First-principles data

compound  system  method  remark  E_seg relative to a substitutional site in bulk Ru (negative if bound) [eV]
Nb solute at the hcp Ru Σ7 (0001) twist grain boundary  Ru substitutional site, 3.2 Å off the boundary plane, 1 solute/1.33 nm²  r2SCAN  this method missed its lab check  0.00
Cl-segregated Ru(0001)/α-quartz SiO2(0001) coincidence interface, O-terminated  substituting for Ru 0.2 Å from the interface plane, towards the SiO2, one solute atom per 0.82 nm², matched at 13:4 surface cells, rotated by 13.9°, SiO2 strained by -0.9% and -0.9%  r2SCAN  not checked against measurements; an idealized interface, with no sites tried inside the SiO2; a lower, rearranged form isn't counted; may depend strongly on the coverage; the solute relaxes over 1 Å off that site  -3.67